Simulation summary

crystal, symmetry, system, method, remark, result
CCHCHCHC_ads on ruthenium (10-15), -, -, optB88-vdW//rev-vdW-DF2, the same calculation in rev-vdW-DF2 missed its lab check, formation energy (against CH4(g) and H2(g)) 3.62 eV
"otherwise clean Si(001)-2×1, strained by +3.0% in its plane", -, "reaction PH2* → PH* + H* (decomposition of an adsorbed fragment; the group's H moves to a surface Si atom that is two bonds from its site, and its P atom bonds to a surface Si atom that is two bonds from its site) at the two atoms of one dimer (Si-PH2 and Si-H), 2.51 nm² cell", r2SCAN+rVV10, a bare dimer is flat rather than buckled in some state; a structure isn't fully relaxed; its electronic state is in doubt; on this stretched face a flat dimer may be lower, zero-point correction to the reaction energy 0.00 eV
"the aqueous conversion of [Al(C6H16NO3)(OH)(H2O)4]³⁺ (octahedral, singlet, ligand bound by 1 alcohol OH, protonated at alcohol O ×2, amine N and coordinated alcohol O) to [Al(C6H15NO3)(H2O)5]³⁺ (octahedral, singlet, ligand bound by 1 alcohol O, protonated at alcohol O ×2 and amine N)", -, "balanced by liquid water; ligand, in any protonation state: triethanolamine", ωB97M-V/SMD//B3LYP-D4 with no outer waters, not checked against measurements, standard Gibbs energy change at 25 °C 15.8 kJ/mol
dissociation of adsorbed CO into C and O adatoms on the Si-terminated NiSi₂(111) surface, -, -, rev-vdW-DF2, -, C-O distance in the transition state (breaking bond) 2.42 Å; magnitude of the transition state's imaginary frequency (rigid slab) 261 cm-1; net Bader charge on the adsorbate in the transition state -2.78 e; zero-point correction to the forward barrier -0.05 eV
"hydroxylated α-cristobalite SiO₂(101) (single silanols, 4.9 OH/nm²)", -, "Al atom (in C3H9Al; bonded to 3 C, and to O of the surface) of the adsorbed product of the step O-SiMe3* + Al2Me6 → O-Al2Me5* + SiMe4 (earlier: SiMe3(NMe2) binds at O-H and loses NMe2 as HNMe2), adsorbed at a surface density of 0.61 × 10¹⁴ per cm²", HSE06 ΔSCF on r2SCAN+rVV10 geometries, "its lab check passed, but had no case like this; its calibration, in a metal, may not carry over; the product may have lower forms", "core-level Al 2p3/2 binding energy (from the vacuum level of the adsorbate-free surface, calibrated to one measured line) 78.78 eV"
bare (0001) surface of α-Al₂O₃, -, "surface Al atom (bonded to 3 O, and to F of the adsorbate; 0.3 Å above the adsorbate-free surface's top heavy atom) beside intact adsorbed ClF3, adsorbed at a surface density of 0.73 × 10¹⁴ per cm²", r2SCAN+rVV10, "at best metastable, as a reacted form is lower", shortest bond length Al-O 1.71 Å; longest bond length Al-O 1.73 Å; bond length Al-F (to the adsorbate) 1.83 Å
isolated neutral Y–Mo atom pair, -, "lowest-energy state found, with respect to the isolated atoms", scalar-relativistic r2SCAN, not checked against measurements, interaction energy (0.3 Å apart) 9985.6 eV; interaction energy (0.35 Å apart) 6721.8 eV; interaction energy (0.4 Å apart) 4776.5 eV; interaction energy (0.45 Å apart) 3391.7 eV; interaction energy (0.5 Å apart) 2423.1 eV; interaction energy (0.6 Å apart) 1341.2 eV
amorphous In-Ga oxide (In:Ga = 3:1), -, "O atom (bonded to 4 In; to 3 In without the defect; 3.60 Å from the defect) at interstitial H (charge +1; as a hydroxyl; nearest metals In at 2.7 Å, In at 2.8 Å, In at 2.8 Å, In at 3.0 Å and In at 3.0 Å)", r2SCAN, such values missed their lab check; a learned potential made the glass; includes a lasting rearrangement of the glass, quadrupole coupling C_Q of ¹⁷O 3.57 MHz; field-gradient asymmetry η 0.26
gas-phase dissociative ionization e⁻ + SiF2(OEt) → SiF2⁺ + OEt + 2 e⁻, -, -, ωB97M-V//ωB97X-D3(BJ), not checked against measurements; a structure keeps a stray imaginary mode, thermochemical threshold energy at 0 K 13.39 eV
NH₂* on Ir(111) at an EtCp precoverage of 1.9 nm⁻², -, slab cell with a surface area of 1.61 nm², rev-vdW-DF2, this method missed its lab check on clean surfaces; the clean surface's cell may differ in width, change in adsorption energy from the clean surface (positive if weaker) 0.31 eV
CHCOH* dissociation to CCOH* + H* at the (211) surface of rhodium, -, -, r2SCAN+rVV10//rev-vdW-DF2, not checked against measurements; the slab's lower magnetic state isn't used, reaction energy (each species adsorbed separately) -0.24 eV
isolated neutral Ca–Co atom pair, -, "lowest electronic state found, head-on collision, vs. center-of-mass energy", scalar-relativistic LDA, not checked against measurements, distance of closest approach (at 1000 eV) 0.502 Å; distance of closest approach (at 3000 eV) 0.3355 Å
amorphous In-Ga-Zn oxide (In:Ga:Zn = 1:3:6), -, "O atom (neighbours Zn at 1.93 Å (which has 4 O), Zn at 1.96 Å (4 O), Zn at 2.03 Å (5 O), In at 2.21 Å (5 O)), defect-free, quenched sample 3, 1 eV broadening, energy scale calibrated to ZnO's measured peak", r2SCAN with a full core hole, not checked against measurements; a learned potential made the glass, peak cross-section of the O K-edge absorption (1st of 3 peaks) 0.96 Mb; peak cross-section of the O K-edge absorption (2nd of 3 peaks) 0.74 Mb; peak cross-section of the O K-edge absorption (3rd of 3 peaks) 0.60 Mb
gas-phase RhH(PF₃)₄ fragmenting into Rh(PF₃)₄ and atomic hydrogen, -, -, ωB97M-V//ωB97X-D3(BJ), not checked against measurements, bond dissociation energy at 0 K 3.25 eV
HfO2, P42/nmc, B on O's site, DD-RSH-CAM, -, "distance from the B atom to its nearest neighbour, O (charge +5) 1.45 Å; displacement of the B atom from the lattice site (charge +5) 2.20 Å; distance from the B atom to its nearest neighbour, Hf (charge -3) 2.11 Å; displacement of the B atom from the lattice site (charge -3) 0.24 Å"
gas-phase DEA channel CH₂SH + e⁻ → CH₂ + SH⁻, -, parent molecule: sulfanylmethyl radical, PBE0-D3(BJ)//ωB97X-D3(BJ), not checked against measurements, thermochemical threshold energy at 0 K 1.68 eV
"TiN (100), bare", -, "reaction HfCl4 → HfCl3* + Cl* at a full inhibitor layer of pyridine (bound by pyridine → C5H4N* + ½ H2; 4.5 per nm²), in-plane cell area 1.78 nm²", optB88-vdW//r2SCAN+rVV10, "not checked against measurements; other bonds change too; the inhibitors move aside, over an unknown barrier", reaction energy (from the separated reactants to the adsorbed products) 0.18 eV
gas-phase reaction SiH3N(C(CH3)(NCH3))(CH3) → SiHN(C(CH3)(NCH3))(CH3) + H2, -, -, optB88-vdW//PBE0-D3(BJ), the same calculation in ωB97M-V missed its lab check on main-group barriers, activation enthalpy at 298 K (one step) 209.8 kJ/mol
a-In–Ga–Zn–O with cation ratio In:Ga:Zn = 3:1:2, -, "O atom (bonded to 3 In and 1 Zn; 3.82 Å from the defect) at an O vacancy holding one H (charge +1; as H on metal; the missing O was bonded to 3 In and 1 Zn; nearest metals Zn at 1.8 Å, In at 2.1 Å, In at 2.5 Å, In at 2.6 Å and Zn at 3.6 Å)", LAK on r2SCAN geometries, such values missed their lab check; a learned potential made the glass, quadrupole coupling C_Q of ¹⁷O 1.60 MHz
amorphous Si4O5N2, -, "one Kr atom, at one cell's lowest site, centred 2.86 Å from the nearest atom of the undisturbed glass, closest contact Kr to O 2.96 Å, at rest", r2SCAN+rVV10, a learned potential made the glass, harmonic wavenumber of the guest with the glass held still (highest mode) 110 cm-1; harmonic wavenumber of the guest with the glass held still (2nd highest mode) 80 cm-1; harmonic wavenumber of the guest with the glass held still (3rd highest mode) 50 cm-1
gamma-InSe, R3m, "interstitial C, in the growth that favours it most, with chemical potentials relative to the elements of 0 eV for C", r2SCAN+rVV10 with HSE06 band edges, a lower state may be missing; the defect may not keep this charge in a larger cell; not checked against measurements, formation energy with Fermi level at valence band top (charge +2) 5.09 eV
"Si₀.₅Ge₀.₅(100) surface with OH on the Si atom and H on the Ge atom of every dimer, on alternating sides of the dimer row", -, "etch step (*Ge)(*GeH)(*Si)Si(OH) + H2O(g) → (*GeH)(*Si)Si(OH)2 + *GeH (H2O breaking the Si-Ge back bond), scission of the 2.39 Å bond at the Si center initially coordinated by one O (1.66 Å), one Si (2.36 Å) and two Ge (2.39, 2.47 Å), 1.22 nm² cell", RPBE//r2SCAN+rVV10, r2SCAN+rVV10 missed its lab check on barriers; one random arrangement of the alloy, activation barrier (from the adsorbed state) 1.65 eV; transition-state energy (relative to the separated reactants) 1.39 eV; reverse barrier 1.09 eV
Y-substituted wurtzite GaN (16.7% cation-site substitution), -, "zero stress, single Ga₄₀Y₈N₄₈ SQS, homogeneous polarization switching via the nonpolar h-BN-like phase", r2SCAN+rVV10, -, volume per cation site (at the transition state) 24.01 Å³; c/a ratio (at the transition state) 1.387; calculated band gap (at the transition state) 1.59 eV
bare GaN(000-1)-2×2 surface with Ga adatoms, -, "neutral Si atom on Ga's site, in-plane supercell area 1.05 nm²", HSE06-D3(BJ)//r2SCAN+rVV10, "r2SCAN+rVV10 missed its lab check; the polar slab has an unscreened field; the reference has a trapped carrier, so it depends on that one's depth", segregation energy from the sixth atomic layer to an adatom's place (negative if favourable) 1.52 eV; segregation energy from the sixth atomic layer to the second atomic layer (negative if favourable) -0.82 eV; segregation energy from the sixth atomic layer to the fourth atomic layer (negative if favourable) -0.11 eV